{"formula": "SiO2 on Si(001) (model 3)", "case": "mean line of the regular Si atoms inside the amorphous SiO2 in a stack", "xc": "HSE06 ΔSCF", "remark": "one small model of the interface; the frozen core made Si's shifts 12% too large in test molecules; includes this model's interface dipole", "core-level shift (CLS) of Si 2p from its mean binding energy at interior sites of the silicon layer [eV]": 4.18}